TASK predicts that an O vacancy near the interface of SiO2 on the polar faces of Al0.25Ga0.75N (2.6 Å into the amorphous SiO2 from interface 1, the metal face, (0001), of Al0.25Ga0.75N against SiO2, at a site bonded to 2 Si) (remark: one site in one model; shallow levels aren't counted) has a stable charge state q at E_F = E_V (Al0.25Ga0.75N) of 2 e and a thermodynamically stable charge state at E_F = E_CBM in Al0.25Ga0.75N of 0.00 e.
HISS predicts that an N dangling bond (backed by two Si and one Ga) with added F near the interface of Si3N4 on the polar faces of Al0.25Ga0.75N (1.1 Å into the amorphous Si3N4 from interface 1, the metal face, (0001), of Al0.25Ga0.75N against Si3N4) (remark: one site in one model; shallow levels aren't counted; a lower structure may be missing; the passivant also bonds to other atoms; the passivant doesn't stay bonded at the defect; the defect moves or rebonds away from this site; a nearby site is lower; a lower state of another sort isn't counted; the carrier is trapped on other atoms nearby) has a stable charge state q at E_F = E_V (Al0.25Ga0.75N) of 2 e and a thermodynamically stable charge state at E_F = E_CBM in Al0.25Ga0.75N of -2 e.
TASK gives a complex of one nitrogen vacancy and 2 fluorine atoms near the interface of Al2O3 on Al0.25Ga0.75N(0001) (1.5 Å deep in Al0.25Ga0.75N, interface 1, Ga-face (0001) Al0.25Ga0.75N/Al2O3) (remark: one site in one model; shallow levels aren't counted; includes a wider rearrangement of the stack) a stable charge state q at E_F = E_V (Al0.25Ga0.75N) of 1 e and a thermodynamically stable charge state at E_F = E_CBM in Al0.25Ga0.75N of -1 e.